DFT results

Compound; Symmetry; System; Method; Result
KAgSiO3; C2/c; (001) surface, 10.0 Å film; DFT (PBEsol); "mean nearest-neighbour distance 1.860 Å; z_max − z_min of the slab's atomic positions 10.45 Å; closest atom–atom distance 1.594 Å"
Zn2Ga3AlO8; R-3m; -; DFT (PBEsol); heat of formation -2.1 eV/atom
NaLiY2Se4; C2/m; (010) surface plane, t_film = 8.1 Å; DFT (PBEsol); "mean nearest-neighbour distance 2.692 Å; z_max − z_min of the slab's atomic positions 6.353 Å; closest atom–atom distance 2.555 Å"
Ag6NbVO8; C2; -; PW91; heat of formation -1.2 eV/atom